DFT results

Within HSE06 ΔSCF on r2SCAN+rVV10 geometries, a surface Zn atom (bonded to 3 O, and to I of the adsorbate; 1.2 Å below the adsorbate-free surface's top heavy atom; one of 2 alike) beside reacted SiH2I2 (split into SiH2 (on O) and 2 × I (on Zn)) on hydroxylated (0001) slab of wurtzite ZnO (bridging OH: 5.6 nm⁻²) (adsorbate coverage of 0.92 per nm²) (remark: its lab check passed, but had no case like this; the slab has an unscreened polarization field; the slab's own field lowers the top's lines by roughly 0.2 eV against the substrate's; other products may be lower) is found to have a ΔBE(Zn 2p3/2) vs. the substrate peak of 0.35 eV.